Calculated properties

* amorphous InGaZnO4 (a-InGaZnO4), O atom (bonded to 2 In, 1 Ga and 1 Zn; 3.55 Å from the defect) at an O vacancy holding one H (charge -1; as H on metal; the missing O was bonded to 3 In and 1 Ga; nearest metals In at 2.1 Å, In at 2.3 Å, Ga at 2.4 Å, In at 2.6 Å and Ga at 3.7 Å): LAK on r²SCAN geometries (remark: such values missed their lab check; a learned potential made the glass; metals trap two of the electrons, and in HSE06 such forms are almost never as stable as charge +1; the sign means little, as η is near 1) C_Q(¹⁷O) 3.66 MHz